Computed values

According to HSE06@PBE, the (110) surface of rubidium indium sulfide (RbInS2) (I-42d) (10.4 Å film) has a conduction band minimum below the vacuum level of 2.77 eV.